Calculated properties

crystal	symmetry	case	functional	surface formation energy [J/m2]
tetragonal BaMg2Pt2	I4/mmm, No. 139	(101) surface	r2SCAN meta-GGA	0.9
CaFeIrSi2	I-4m2	(001) surface, no spin	r2SCAN meta-GGA	1.3
trigonal BaGaPbH	P3m1, No. 156	(0001) surface	r²SCAN+rVV10	0.8
tetragonal WOSe2	P4/mbm, No. 127	(210) surface	r²SCAN+rVV10	0.8
antiperovskite Ni3ZnC	-	(310) surface, NM calculation	r²SCAN+rVV10	2.3
ThSiTe	Imm2	(010) surface	r²SCAN+rVV10	0.4
tetragonal ThGeSi	I-4m2, No. 119	(105) surface	r²SCAN+rVV10	1.0
orthorhombic NiPtGe	Pnma, No. 62	(100) surface, NM calculation	r2SCAN meta-GGA	1.4